| crystal | symmetry | case | theory | strain perpendicular to the (0001) plane [%] |
|---|---|---|---|---|
| δ-MoN | P63mc | +1% biaxial strain in the (0001) plane | DFT-PBE | -0.613 |
| trigonal ZrV$_{5}$CN$_{5}$ | P3m1 | +2% biaxial strain in the (0001) plane | DFT (r2SCAN) | -0.888 |
| rhombohedral Hf$_{3}$Zr$_{2}$C$_{2}$N$_{3}$ | R3m | -1.6% biaxial strain in the (0001) plane | DFT-PBE | 1.044 |
| hexagonal WRh$_{3}$ | P6$_{3}$/mmc | +1% biaxial strain in the (0001) plane | DFT-PBE | -0.705 |
| rhombohedral MgZn$_{5}$O$_{6}$ | R3 | -1% biaxial strain in the (0001) plane | DFT-PBE | 0.927 |
| trigonal ordered Mg$_{0.5}$Zn$_{0.5}$O | P3m1 | +0.8% biaxial strain in the (0001) plane | DFT-PBE | -0.840 |
| 1T-HfSe2 | P-3m1 | -1% biaxial strain in the (0001) plane | PBE+D3(BJ) | 0.376 |
| trigonal SnSi$_{2}$Ge$_{3}$ | P3m1 | +1% biaxial strain in the (0001) plane | DFT (r2SCAN) | -0.371 |
| trigonal PtAuNi$_{2}$Si$_{2}$ | P3m1 | -0.5% biaxial strain in the (0001) plane | DFT (LDA) | 0.752 |
| trigonal MoReSn$_{2}$S$_{8}$ | P3m1 | +1.5% biaxial strain in the (0001) plane | PBE+D3(BJ) | -0.561 |
| trigonal MoSTe | P3m1 | +0.5% biaxial strain in the (0001) plane | PBE+D3(BJ) | -0.208 |
| rhombohedral yttrium oxyfluoride | - | +2.4% biaxial strain in the (0001) plane | DFT-PBEsol | -2.184 |